crystal	space group	case	functional	result	expt.
LiTaS3	Cm	-	r2SCAN	formation energy -1.22 eV atom⁻¹	-
aluminum tantalate	#65	-	r2SCAN	net magnetic moment μ 0.00 μB per atom	-
melilite-type Y2Be2SiO7	-	-	G₀W₀@r²SCAN, before the exciton	computed E_g (G0W0, no excitonic correction) 8.01 eV	-
RbAu2Br6Cl	Cc	gap: HSE06, wavelength: 589, thickness: 500	r²SCAN+rVV10 with independent particles and HSE06's gap, at long wavelengths	independent-particle refractive index in the long-wavelength limit 2.38; IPA birefringence Δn(0) in the static limit 0.575	-
LiTaN2	#164	-	HSE06	computed direct gap E_g^dir 2.96 eV	-
Pa2O4Se	#166	-	r2SCAN	net magnetic moment μ 0.00 μB per atom	-
ferric titanate	#9	-	r²SCAN+rVV10	density 4.83 g/cm^3; energy relative to the most stable decomposition products 33 meV atom⁻¹; crystal binding energy relative to isolated atoms 5.94 eV atom⁻¹	Fe2TiO5 (pseudobrookite, Cmcm): density 4.36 g/cm³ (from X-ray cell)
NaLiSiO3	#33	-	r2SCAN	density 2.60 g/cm^3; energy relative to the most stable decomposition products 22 meV atom⁻¹; crystal binding energy relative to isolated atoms 5.26 eV atom⁻¹	-
KCoAsO4	#148	-	r²SCAN+U	E(lowest collinear) − E(spin spiral) 0.0 meV per magnetic atom; spin rotation per unit length along the spiral propagation direction 0 ° per nm; canting angle from collinear alignment of the spin spiral's closest spins that rotate relative to each other 0.00 °	-
Li5In2Te	#156	-	r²SCAN+rVV10	modulus of rigidity 17.9 GPa; Young modulus 45 GPa	-
AlTiTaO6	P42nm	-	r2SCAN	mean atomic volume 10.3 Å³/atom	-
ZnIrF7	#2	-	r2SCAN	mean atomic volume 15.4 Å³/atom	-
CaPd6Al	P4/mmm	-	r2SCAN	density 9.18 g/cm^3; crystal binding energy relative to isolated atoms 4.32 eV atom⁻¹; electronic density of states at the Fermi level N(E_F) 0.506 per eV per atom	-
Cs2Li2TiS4	#21	-	r²SCANh	computed energy band gap 3.42 eV	-
NpIr3	Pm-3m	-	r2SCAN	largest atomic magnetic moment 2.60 Bohr magnetons; spontaneous magnetization 0.00 T; unsigned degree of spin polarisation at E_F 0.0 %; energy of the lowest non-ferromagnetic order relative to the ferromagnetic state -37 meV per magnetic atom	-
Ag2PdCl6	#162	-	HSE06	computed direct gap E_g^dir 1.73 eV	-
TlBiF6	#174	-	r2SCAN	mean atomic volume 14.1 Å³/atom	-
Ti7Pt2B10	#65	-	PBE	net magnetic moment μ 0.00 μB per atom	-
Si3O5(OH)2	#5	-	DD-r²SCANH	computed energy band gap 10.56 eV	-
CaSb2O4	#166	-	r²SCAN+rVV10	mean atomic volume 17.0 Å³/atom	-
AcPd2Bi	#225	-	r2SCAN	computed energy band gap 0.00 eV	-
cadmium metagermanate	#15	-	HSE06	net magnetic moment μ 0.00 μB per atom	-
BaPtF4	#140	-	r2SCAN	computed energy band gap 2.62 eV	-
NaZr2AsTe2	#166	-	r²SCAN+rVV10	mean atomic volume 24.9 Å³/atom	-
Ta2W5Ni2	#139	-	r2SCAN	modulus of rigidity 125 GPa; Young modulus 325 GPa	-
HfZr4Sb4	#162	-	r2SCAN	computed energy band gap 0.00 eV	-
Sr2CrTcO6	I4/m	-	r²SCAN linear response	magnon bandwidth from linear-response theory 195 meV; Weiss constant θ from linear-response J_ij 683 K; linear-response spin-wave stiffness constant 932 meV Å²; T_C^MFA (linear response) 683 K	-
Hf3GeN	#63	-	r²SCAN+rVV10	net magnetic moment μ 0.00 μB per atom	-
KCu3Se2	#164	-	r2SCAN	mean atomic volume 25.4 Å³/atom	-
K2Li2PbO4	#12	-	r2SCAN	formation energy -1.60 eV atom⁻¹	-
NaMoCl6	#2	-	r²SCAN+U+rVV10	formation energy -1.18 eV atom⁻¹	-
Fe2OF3	C2/m	transition: Curie	r²SCAN+U fit to orders	Weiss temperature θ from a fit to spin-configuration energies -550 K; spin-wave bandwidth (total-energy mapping method) 67 meV	-